{"formula": "model native CuO_x surface (Cu2O(100), 5.6 bridge-bonded OH per nm²) relative to an amorphous SiO2 surface (4.1 OH per nm²)", "case": "initial uptake of tricarbonyl(trimethylenemethane)ruthenium after the inhibitor butanethiol (100 Pa; a layer with a one-molecule gap in each cell wherever it stays), precursor pressure of 10 Pa", "xc": "transition-state theory on r2SCAN+rVV10 (no better than guessing on published processes)", "remark": "this method missed its lab check on sticking probabilities; first steps on ideal surfaces, not a film's selectivity; one patch of a glass that a learned potential made; the limits are for a further step that takes 1 s or no time; the reference surface relaxed to a lower form; the slab has a lower form; this approach missed its lab check on selectivity; uptake on oxidised Cu may be too low", "lower bound of log10 of the oxidized-Cu-to-SiO2 uptake-rate ratio at 250 °C": -29.9, "lower bound of log10 of the oxidized-Cu-to-SiO2 uptake-rate ratio at 350 °C": -25.1, "upper limit of log10 of the uptake rate on oxidized Cu over that on SiO2 at 250 °C": -28.4, "upper limit of log10 of the uptake rate on oxidized Cu over that on SiO2 at 350 °C": -21.8}